* 4H-SiC, complex of a Ti dopant on a Si site and a Mg dopant on a Si site, 4H polytype, charge 0, spin 1, on the quasi-cubic site of Si and the quasi-cubic site of Si, about C1 symmetry, nucleus: C with 3 Si at 1.85 to 1.87 Å and 1 Mg at 2.14 Å, with the most spin: r2SCAN on HSE06 geometries (remark: the ground state is unsure) integrated spin magnetization in the atom's Voronoi volume 0.464 electrons
* amorphous In-Ga-Zn-O (In:Ga:Zn = 1:2:1), Ga atom (bonded to 4 O; 3.09 Å from the defect) at an O vacancy holding one H (charge +1; as H on metal; the missing O was bonded to 1 In, 1 Ga and 1 Zn; nearest metals Zn at 2.0 Å, Ga at 2.0 Å, In at 2.9 Å, Ga at 3.1 Å and Ga at 3.2 Å): HSE06 on r2SCAN geometries (remark: such values missed their lab check; a learned potential made the glass) NQCC C_Q for Ga-71 20.3 MHz
* OH/H-terminated AlN(10-10) (OH on every top Al, H on every top N) with 6.5 OH nm⁻² exchanged for Br, removal of one surface atom as AlBr3(g), 0.93 nm² surface cell: HSE06//r2SCAN+rVV10 (remark: not checked against measurements; an upper bound; the starting surface has a lower form) lowest removal energy found among the sites, with any ligands supplied by the surface 3.67 eV
* ScAl in Pm-3m, #221, vacancy-mediated vanadium diffusion, substitutional on the Al site, paired with V_Al: optB86b-vdW on r2SCAN geometries (remark: not checked against measurements; the whole cell distorts, so it may depend on the cell's size; an upper bound; activation energies built on it missed their lab check) migration barrier in all three dimensions 2.61 eV, peak energy of the highest impurity–vacancy exchange step, measured from the most strongly bound impurity–vacancy pair 1.87 eV
* rock-salt-structured BaO with Ba-site Ca substitution (1 in 16 f.u.), unstressed R3m structure, pseudo-cubic axes ordered a ≤ b ≤ c: LDA (remark: the same calculation in r2SCAN+rVV10 missed its lab check; the cell is polar, so this may be a frozen ferroelectric's response) ω_soft (E ∥ a) 96 1/cm, ω_soft (E ∥ b) 96 1/cm, c-axis soft-mode frequency 96 1/cm, relative contribution of the soft mode to the lattice dielectric constant along a 0.34, Δε_soft/ε_ion along b 0.34, relative contribution of the soft mode to the lattice dielectric constant along c 0.34
* ZrN (100) surface, bare before adsorption, with 9.5 × 10¹⁴ I atoms/cm² adsorbed, 0.84 nm² surface cell: r2SCAN+rVV10 WF 4.63 eV, ΔΦ relative to the unmodified surface 2.35 eV
* transition state for F penetration into the Rh(110) surface, between the most stable absorbed states of F at depths ≤ 2.15 Å and 2.15–4.3 Å, at 1.6 atoms/nm²: rev-vdW-DF2 F local-mode frequency, lower of two normal to the migration path, host frozen 360 1/cm, higher of the two F vibrational frequencies perpendicular to the path (host atoms fixed) 371 1/cm
* amorphous In-Ga-Zn-O (In:Ga:Zn = 1:4:1), O atom (of a hydroxyl; neighbours Ga at 1.87 Å (which has 4 O), In at 2.37 Å (6 O); H at 0.970 Å; 0.97 Å from the defect) at interstitial H (charge -1; as a hydroxyl; nearest metals Ga at 2.4 Å, In at 2.7 Å, Ga at 3.0 Å, Ga at 3.3 Å and Ga at 3.4 Å): HSE06 on r2SCAN geometries (remark: such values missed their lab check; a learned potential made the glass; metals trap two of the electrons, and in HSE06 such forms are almost never as stable as charge +1; includes a lasting rearrangement of the glass; the sign means little, as η is near 1) NQCC C_Q for ¹⁷O 6.40 MHz, electric field gradient asymmetry parameter 0.99
* O_i in a melt-quenched a-InGaZnO4 model, dT/dt = -270 K/ps during the quench, at a site where it rests at charge 0 as a peroxide ion, with O bonded to Zn at 2.01 Å, Zn at 2.05 Å, In at 2.34 Å, and O bonded to Zn at 2.06 Å, Ga at 2.14 Å, Fermi level at the conduction band minimum, against ½O2: r2SCAN (remark: a learned potential made the glass; not checked against measurements, and a related check on crystals missed; one site in one model) formation energy at charge -2 -0.93 eV
* substitutionally Ce-doped MgZnO2 (Pmc21, 12.5% of Zn sites, 2.6×10²¹ cm⁻³), atomically ordered alloy, neutral dopants on a regular lattice, r2SCAN cell of the dopant-free crystal, SOC off: LAK on r2SCAN geometries (remark: not checked against measurements) mean energy of the minority-spin Ce f level in the conduction band (above the valence band edge) 6.39 eV, bottom of the minority-spin Ce f level in the conduction band (above the valence band edge) 5.20 eV, top of the minority-spin Ce f level in the conduction band (above the valence band edge) 8.58 eV, filling of the minority-spin Ce f level in the conduction band 0.0 %, share on Ce of the minority-spin Ce f level in the conduction band 75 %
* amorphous In2O3, In atom (bonded to 6 O at 2.05 to 2.38 Å), defect-free, quenched sample 6: HSE06 on r2SCAN geometries (remark: such values missed their lab check, which had only other elements; a learned potential made the glass) C_Q(¹¹⁵In) -266 MHz
* F transfer from adsorbed SiF2 to the Mo/Si-terminated tetragonal MoSi2(110) surface to give SiF* and F*: optB88-vdW//rev-vdW-DF2 (remark: the same calculation in rev-vdW-DF2 missed its lab check) forward barrier Ea,fwd, referenced to the adsorbed reactant 0.91 eV, transition-state energy relative to the gas-phase reactant -1.17 eV
* amorphous Ga-Zn oxide (Ga:Zn = 2:1), O atom (bonded to 2 Ga and 2 Zn; to 2 Ga and 1 Zn without the defect; 2.60 Å from the defect) at an O vacancy holding one H (charge -1; as H on metal; the missing O was bonded to 2 Ga and 1 Zn; nearest metals Ga at 1.4 Å, Zn at 1.8 Å, Ga at 2.2 Å, Ga at 3.1 Å and Ga at 3.2 Å): LAK on r2SCAN geometries (remark: such values missed their lab check; a learned potential made the glass; metals trap two of the electrons) NQCC C_Q for ¹⁷O 3.25 MHz
* Hf(C14H18)2 in solid form, molecular solid, space group C2221, 8 formula units in the primitive cell: r2SCAN-D4//rev-vdW-DF2 (remark: the same calculation in rev-vdW-DF2 missed its lab check on differences between like compounds) E_sub (no ZPE or thermal corrections) 126.5 kJ/mol, subl. enthalpy (298 K, ΔE_static − 2RT approximation) 121.5 kJ/mol, D4 London dispersion contribution to the sublimation energy (no vibrations) 89.8 kJ/mol
* a-Y2Si2O7, one He atom, most favorable site in one cell, center to nearest glass atom 2.57 Å before insertion, shortest contact after insertion 2.60 Å for He–O, no thermal motion: r2SCAN+rVV10 (remark: a learned potential made the glass) highest harmonic normal-mode frequency of the gas species with the glass network fixed 240 1/cm, 2nd highest harmonic frequency of the guest (host atoms fixed) 220 1/cm
* a-WO3, reaction W-O + H2S → W-SH + H-O of one molecule with one W-O bond, one site chosen for a low-lying TS, d(W–O) = 1.94 Å, ∠W–O–W = 105°, 5 O on the attacked W, 2 W on the leaving O: transition-state theory on r2SCAN+rVV10 (remark: not checked against measurements; a learned potential made the glass; other bonds change too; its cells are open ones, with large voids; the attacked bond doesn't fully break; no tunnelling or back reaction) pre-exponential factor including the ZPE term at 25 °C (log10 of the value in s⁻¹) 14.4, pre-exponential factor including the ZPE term at 400 °C (log10 of the value in s⁻¹) 13.5, pre-exponential factor including the ZPE term at 900 °C (log10 of the value in s⁻¹) 13.3
* low-cristobalite SiO2(101) (single-silanol coverage: 4.9 nm⁻²), band of the Si-O stretch of OH bonded to Si (2 modes per cell) at the reacting site before the step O-Ru(EtCp)* + N2H4 → O-Ru(NHNH2)* + EtCpH (earlier: Ru(EtCp)(dmpd) binds at O-H and loses dmpd as Hdmpd; dmpd = 2,4-dimethylpentadienyl), cell area 1.6 nm²: rev-vdW-DF2 mean bond length ⟨r⟩ of the stretching bonds 1.643 angstrom
* Nb in Im-3m, #229, tensile loading in the [111] direction, uniaxial stress state: r2SCAN (remark: not checked against measurements; approximate; only a few wavevectors were tested) true stress at the onset of the first instability (elastic) 25.9 GPa, nominal tensile strain at the onset of instability 29.4 %
* interstitial H near the HfO2/InAs(001) interface, the InAs being In-terminated, 4.7 Å into the amorphous HfO2 from interface 2, the lower cation-terminated (001) face of InAs against HfO2, bonded to 1 O at charge +1, bonded to 2 Hf at charge -1, Fermi level at the VBM of InAs, against H2 molecules: r2SCAN (remark: one site in one model; not checked against measurements) formation energy of the defect with charge q = +1 -0.24 eV, formation energy of the defect with charge q = 0 2.19 eV, formation energy of the defect with charge q = -1 1.52 eV
* amorphous Ga2O3, O atom (bonded to 3 Ga; 2.79 Å from the defect) at an O vacancy (charge +2; the missing O was bonded to 3 Ga; nearest metals Ga at 1.8 Å, Ga at 2.5 Å, Ga at 2.5 Å, Ga at 2.5 Å and Ga at 3.1 Å): r2SCAN (remark: such values missed their lab check; a learned potential made the glass; includes a lasting rearrangement of the glass) NQCC C_Q for ¹⁷O 5.41 MHz, electric field gradient asymmetry parameter 0.35
* entrance-channel complex of the gas-phase CuI + BCl3 → CuCl + BCl2I exchange reaction, singlet state: ωB97X-D3(BJ) entropy with respect to the infinitely separated reactants (298 K, 1 bar) -128.7 J/(mol K), sum of Hirshfeld charges on the atoms of the first reactant -0.21 e
* single Bi adatom at a close-packed step of Pt(100): RPBE (remark: the same calculation in r2SCAN+rVV10 missed its lab check on metal adatoms) energy change on adsorbing a free atom at the step's foot (negative if bound) -4.360 eV
* chlorinated rutile TiO2(110), with 2.6 terminal Cl and 2.6 bridging Cl per nm², O atom (bonded to Ru; one of 2 alike) of intact adsorbed RuO4, at a coverage of 0.87/nm²: r2SCAN ΔSCF on r2SCAN+rVV10 geometries (remark: its lab check passed, but had no case like this; less sure, as electrons probably drifted into a level that the hole pulls down) O 1s BE (vs. E_vac of the adsorbate-free surface, one-point calibration to experiment) 538.06 eV, O 1s BE shift from the substrate signal 1.48 eV, screening component of the substrate-referenced oxygen 1s binding-energy shift -0.73 eV
* ZrF4(s) in C2/c, etch reaction ZrF4(s) + 4 CH3COOH(g) → Zr(CH3COO)4(g) + 4 HF(g): RPBE//r2SCAN+rVV10 (remark: only r2SCAN+rVV10 has a lab check's verdict) ΔE_rxn per atom removed (overall reaction) 1.91 eV